Calculations on a complex of a carbon self-interstitial and oxygen in an interstitial position in 4H-SiC (overall spin moment 0 μB when the defect charge is 0, 1 μB when it is -1, metastable arrangement when it is 0) with HISS (remark: such values missed their lab check) yield a vertical emission energy if radiative (electron capture at charge 0) of 1.04 eV, a vertical photoionization energy (electron release from charge -1) of 2.14 eV, a vertical emission energy if radiative (hole capture at charge -1) of 1.54 eV and a vertical photoionization energy (hole release from charge 0) of 2.64 eV.